SnSiGe₂ [P3m1]
functional: PBE
volume: 25.8 Å³ per atom

TiVSi₄ [F222], +2% biaxial strain in the (100) plane
functional: r2SCAN
volume: 13.7 Å³ per atom